Computed values

With GGA-PBEsol, we obtain for TlScCdF6 (P312, No. 149) an elastic constant C13 of 21.05 GPa, an elastic constant C33 of 25.42 GPa, an elastic constant C44 of 10.85 GPa, a Poisson's ratio (Hill average) of 0.346, a longitudinal speed of sound in a polycrystal of 3.064 km/s and a transverse speed of sound in a polycrystal of 1.488 km/s.
With GGA-PBEsol, we obtain for Ba4SbTe2Br (I4/mmm, No. 139) an elastic constant C13 of 8.09 GPa, an elastic constant C33 of 61.51 GPa, an elastic constant C44 of 9.95 GPa, a Poisson's ratio (Hill average) of 0.262, a longitudinal speed of sound in a polycrystal of 3.157 km/s and a transverse speed of sound in a polycrystal of 1.793 km/s.
Calculations on TaNiRhZn (I-4m2, No. 119) with GGA-PBEsol yield an elastic constant C13 of 189.5 GPa, an elastic constant C33 of 337.2 GPa, an elastic constant C44 of 99.84 GPa, a Drude plasma energy (along c) of 1.141 eV, a resistivity times mean free path, ρλ (along c) of 86.55 10⁻¹⁶ Ω m² and a Poisson's ratio (Hill average) of 0.364.
Calculations on Ga2GeSe (I-42d, No. 122) with GGA-PBEsol yield an elastic constant C13 of 41.57 GPa, an elastic constant C33 of 88.98 GPa, an elastic constant C44 of 40.67 GPa, a Poisson's ratio (Hill average) of 0.264, a longitudinal speed of sound in a polycrystal of 4.424 km/s and a transverse speed of sound in a polycrystal of 2.506 km/s.
With LDA, we obtain for SrGe2Se3 (P-3m1, No. 164) an elastic constant C13 of 47.14 GPa, an elastic constant C33 of 102.4 GPa, an elastic constant C44 of 58.65 GPa, a Poisson's ratio (Hill average) of 0.240, a longitudinal speed of sound in a polycrystal of 4.584 km/s and a transverse speed of sound in a polycrystal of 2.682 km/s.
Calculations on CdPbAs2 (P-4m2, No. 115) with GGA-PBEsol yield an elastic constant C13 of 41.91 GPa, an elastic constant C33 of 62.36 GPa, an elastic constant C44 of 24.43 GPa, a Poisson's ratio (Hill average) of 0.341, a longitudinal speed of sound in a polycrystal of 3.321 km/s and a transverse speed of sound in a polycrystal of 1.631 km/s.
Calculations on CuGeAsTe (R3m, No. 160) with GGA-PBEsol yield an elastic constant C13 of 44.07 GPa, an elastic constant C33 of 108.2 GPa, an elastic constant C44 of 25.13 GPa, a Poisson's ratio (Hill average) of 0.366, a longitudinal speed of sound in a polycrystal of 3.925 km/s and a transverse speed of sound in a polycrystal of 1.804 km/s.
With GGA-PBEsol, we obtain for CrSn2 (P6_222, No. 180) (remark: not the ground state) an elastic constant C13 of 32.73 GPa, an elastic constant C33 of 130.6 GPa, an elastic constant C44 of 27.17 GPa, a largest spin moment on one atom of 2.760 μB, a Poisson's ratio (Hill average) of 0.285 and a longitudinal speed of sound in a polycrystal of 3.641 km/s.
Calculations on Cs2MgC2O6 (R-3m) with GGA-PBEsol (remark: doubtful: it relaxed to a cell whose proportions differ from the given one's by over 8%) yield an elastic constant C13 of 17.16 GPa, an elastic constant C33 of 11.62 GPa, an elastic constant C44 of 13.26 GPa, a Poisson's ratio (Hill average) of 0.238, a longitudinal speed of sound in a polycrystal of 3.491 km/s and a transverse speed of sound in a polycrystal of 2.047 km/s.
With GGA-PBEsol, we obtain for ordered Cs0.5Rb0.5LiTe (P4mm, No. 99) an elastic constant C13 of 12.01 GPa, an elastic constant C33 of 26.16 GPa, an elastic constant C44 of 7.12 GPa, a Poisson's ratio (Hill average) of 0.264, a longitudinal speed of sound in a polycrystal of 2.767 km/s and a transverse speed of sound in a polycrystal of 1.566 km/s.
Calculations on BeHgZn2Te4 (P-4m2) with GGA-PBEsol yield an elastic constant C13 of 40.49 GPa, an elastic constant C33 of 72.99 GPa, an elastic constant C44 of 30.08 GPa, a Poisson's ratio (Hill average) of 0.301, a longitudinal speed of sound in a polycrystal of 3.581 km/s and a transverse speed of sound in a polycrystal of 1.911 km/s.
Calculations on Ba3Ga2O6 (I4/mmm, No. 139) with LDA yield an elastic constant C13 of 68.25 GPa, an elastic constant C33 of 202.7 GPa, an elastic constant C44 of 47.12 GPa, a Poisson's ratio (Hill average) of 0.309, a longitudinal speed of sound in a polycrystal of 5.330 km/s and a transverse speed of sound in a polycrystal of 2.800 km/s.
With GGA-PBEsol, we obtain for TaHfC2 (R3m, No. 160) an elastic constant C13 of 148.1 GPa, an elastic constant C33 of 611.5 GPa, an elastic constant C44 of 121.6 GPa, a Drude plasma energy (mean over directions) of 4.098 eV, a Drude plasma energy (in the basal plane) of 4.646 eV and a Drude plasma energy (along c) of 2.687 eV.
With rVV10, we obtain for BiTeF (P3m1, No. 156) an elastic constant C13 of 27.31 GPa, an elastic constant C33 of 29.61 GPa, an elastic constant C44 of 12.54 GPa and a Poisson's ratio (Hill average) of 0.318.
Calculations on CrCo5 (P4/mmm) with GGA-PBEsol yield an elastic constant C13 of 174.5 GPa, an elastic constant C33 of 335.7 GPa, an elastic constant C44 of 174.3 GPa, a largest spin moment on one atom of 1.645 μB, a Poisson's ratio (Hill average) of 0.271 and a longitudinal speed of sound in a polycrystal of 6.502 km/s.
With GGA-PBEsol, we obtain for AlHfTaO6 (P42nm) an elastic constant C13 of 145.8 GPa, an elastic constant C33 of 484.0 GPa, an elastic constant C44 of 114.9 GPa, a Poisson's ratio (Hill average) of 0.281, a longitudinal speed of sound in a polycrystal of 6.834 km/s and a transverse speed of sound in a polycrystal of 3.775 km/s.
With GGA-PBEsol, we obtain for K2CaPbBr6 (R3, No. 146) an elastic constant C13 of 16.66 GPa, an elastic constant C33 of 22.01 GPa, an elastic constant C44 of 8.59 GPa, a Poisson's ratio (Hill average) of 0.358, a longitudinal speed of sound in a polycrystal of 2.799 km/s and a transverse speed of sound in a polycrystal of 1.315 km/s.
Calculations on W3Fe5 (P4/mmm, No. 123) with HSE yield an elastic constant C13 of 147.1 GPa, an elastic constant C33 of 309.3 GPa, an elastic constant C44 of 82.69 GPa, a largest spin moment on one atom of 2.923 μB, a Poisson's ratio (Hill average) of 0.309 and a longitudinal speed of sound in a polycrystal of 5.037 km/s.
Calculations on NbGe2 (I4/mmm, No. 139) with GGA-PBEsol yield an elastic constant C13 of 78.56 GPa, an elastic constant C33 of 336.0 GPa, an elastic constant C44 of 157.1 GPa, a Drude plasma energy (mean over directions) of 5.291 eV, a Drude plasma energy (in the basal plane) of 5.655 eV and a Drude plasma energy (along c) of 4.475 eV.
Calculations on Na4BaAs2 (R-3m, No. 166) with GGA-PBEsol yield an elastic constant C13 of 13.44 GPa, an elastic constant C33 of 44.38 GPa, an elastic constant C44 of 15.41 GPa, a Poisson's ratio (Hill average) of 0.240, a longitudinal speed of sound in a polycrystal of 3.901 km/s and a transverse speed of sound in a polycrystal of 2.282 km/s.
With HISS, we obtain for MgNi2Ga (P4/mmm, No. 123) (remark: doubtful: it relaxed to a cell whose proportions differ from the given one's by over 8%) an elastic constant C13 of 120.2 GPa, an elastic constant C33 of 176.1 GPa, an elastic constant C44 of 84.41 GPa, a Poisson's ratio (Hill average) of 0.337, a longitudinal speed of sound in a polycrystal of 5.394 km/s and a transverse speed of sound in a polycrystal of 2.673 km/s.
With GGA-PBEsol, we obtain for Al7P4As3 (R3m, No. 160) an elastic constant C13 of 42.83 GPa, an elastic constant C33 of 155.0 GPa, an elastic constant C44 of 37.82 GPa, a Poisson's ratio (Hill average) of 0.273, a Vickers hardness (empirical estimate) of 6.494 GPa and a longitudinal speed of sound in a polycrystal of 6.804 km/s.
Calculations on LaPdSi (P-6m2, No. 187) with vdW-DF-cx (remark: doubtful: it relaxed to a cell whose proportions differ from the given one's by over 8%) yield an elastic constant C13 of 80.17 GPa, an elastic constant C33 of 74.46 GPa, an elastic constant C44 of 28.93 GPa, a Poisson's ratio (Hill average) of 0.376, a longitudinal speed of sound in a polycrystal of 4.113 km/s and a transverse speed of sound in a polycrystal of 1.834 km/s.
Calculations on Ti2CN4 (P-3m1) with GGA-PBEsol yield an elastic constant C13 of 134.9 GPa, an elastic constant C33 of 381.6 GPa, an elastic constant C44 of 12.42 GPa, a Poisson's ratio (Hill average) of 0.429, a longitudinal speed of sound in a polycrystal of 7.672 km/s and a transverse speed of sound in a polycrystal of 2.710 km/s.